Computed values

At the r²SCAN+rVV10 level, one S atom on free-standing monolayer h-BN with a six-atom hole (one ring) whose 6 rim atoms each carry one H (where it lands) shows a total spin magnetic moment of 0.00 μ_B.
At the DFT-HSE06 level, a Ge dangling bond (backed by three Si) with added OH near the interface of SiO2 on relaxed Si0.75Ge0.25(001) (in the Si0.75Ge0.25, 0.6 Å away from interface 2) (remark: one site in one model) shows a net spin moment, q = 0 of 0.00 μ_B.
At the DFT-HSE06 level, Ga replacing Al near the interface of an amorphous Al2O3 layer on amorphous InGa3Zn2O8 (1.8 Å deep in the a-Al2O3 layer measured from interface 1, bonded to 4 O) (remark: one site in one model) shows a net spin moment, q = 0 of 0.00 μ_B, a d(Ga–O), shortest bond of the Ga atom, q = 0 of 1.851 Å and an IAO partial charge on Ga (charge state 0) of 1.19 e.
At the DFT-HSE06 level, an O vacancy near the interface of amorphous Y2O3 on amorphous SiO2 (1.3 Å into the amorphous Y2O3 from interface 1, at a site bonded to 4 Y) (remark: one site in one model) shows a net spin moment, q = +1 of 1 μ_B, a shortest Y-Y distance across the vacancy in charge state +1 of 3.54 Å and a largest Hirshfeld-projected spin on any one atom, an Y atom, charge state +1 of 0.22 μ_B.
According to DFT-HSE06, an O vacancy near the interface of amorphous HfO2 on amorphous Al2O3 (1.9 Å into the amorphous HfO2 from interface 1, at a site bonded to 3 Hf) (remark: one site in one model) has a net spin moment, q = -1 of 1 μ_B, a shortest Hf-Hf distance across the vacancy in charge state -1 of 3.42 Å and a largest Hirshfeld-projected spin on any one atom, an Hf atom, charge state -1 of 0.30 μ_B.
According to HSE06+D3(BJ), a vacant oxygen site near the boundary between (001)-oriented SnO and its amorphous Al2O3 overlayer (3.8 Å deep in the a-Al2O3 layer measured from interface 2, bonded to 3 Al) (remark: one site in one model) has a net spin moment, q = +1 of 1 μ_B, a shortest Al-Al distance across the vacancy in charge state +1 of 2.71 Å and a largest Hirshfeld-projected spin on any one atom, an Al atom, charge state +1 of 0.46 μ_B.
According to DFT-HSE06, a vacant O site near the interface of orthorhombic-phase Hf0.5Zr0.5O2(100) on amorphous Al2O3 (1.9 Å deep in the a-Al2O3 layer measured from interface 2, bonded to 3 Al) (remark: one site in one model) has a net spin moment, q = +1 of 1 μ_B, a shortest Al-Al distance across the vacancy in charge state +1 of 2.93 Å and a largest Hirshfeld-projected spin on any one atom, an Al atom, charge state +1 of 0.38 μ_B.
According to DFT-HSE06, a germanium vacancy close to the Ge(001)/HfO2 interface (Ge region, 3.2 Å from its upper (001) boundary with HfO2 (interface no. 1), 4 Ge in the site's first coordination shell) (remark: one site in one model) has a net spin moment, q = +1 of 1 μ_B, a shortest Ge-Ge distance across the vacancy in charge state +1 of 3.34 Å and a largest Hirshfeld-projected spin on any one atom, an Ge atom, charge state +1 of 0.20 μ_B.
According to DFT-HSE06, near-interface N vacancy in SiO2/GaN(1-100) (3.3 Å from the interface 1 plane, in GaN, coordinated to 4 Ga) (remark: one site in one model) has a net spin moment, q = +1 of 0.00 μ_B and a shortest Ga-Ga distance across the vacancy in charge state +1 of 2.94 Å.
According to DFT-HSE06, defect complex of an oxygen vacancy and an added nitrogen atom near the a-Al2O3/a-InGaZnO4 heterointerface (depth in a-Al2O3 = 2.0 Å, relative to interface 2) (remark: one site in one model; the passivant doesn't stay bonded at the defect; its depth differs with its charge) has a net spin moment, q = +4 of 1 μ_B, a d(N–O), shortest bond of the N atom, q = +4 of 1.320 Å, an IAO partial charge on N (charge state +4) of 0.13 e and a largest Hirshfeld-projected spin on any one atom, an N atom, charge state +4 of 0.63 μ_B.
According to DFT-HSE06, carbon substituted for silicon near the interface of SiO2 with the (11-20) face of 4H-SiC (2.1 Å deep in the a-SiO2 layer measured from interface 2, bonded to 4 O) (remark: one site in one model) has a net spin moment, q = 0 of 0.00 μ_B, a d(C–O), shortest bond of the C atom, q = 0 of 1.368 Å and an IAO partial charge on C (charge state 0) of 0.80 e.
At the DFT-HSE06 level, a triply Si-backbonded Si dangling-bond defect with additional Cl close to where HfSiO4 meets the (001) face of silicon (0.7 Å beneath the top (001) surface of Si in contact with HfSiO4, interface 1) (remark: one site in one model) shows a net spin moment, q = 0 of 0.00 μ_B, a d(Cl–Si), shortest bond of the Cl atom, q = 0 of 2.062 Å and an IAO partial charge on Cl (charge state 0) of -0.24 e.